[HSE06] HfZrO4 (Pc, no. 7), Au_Hf center, polar orthorhombic phase, Hf and Zr in alternate (001) planes, charge 0, spin 1/2, about C1 symmetry, nucleus: Zr with 7 O at 2.02 to 2.26 Å, 2.13 Å from the atom with the most spin: atomic spin population (Voronoi partitioning) = -0.007 electrons, spin-up minus spin-down s occupation in the atom's PAW sphere = -0.001 electrons, d-orbital spin population in the atom's PAW sphere = -0.005 electrons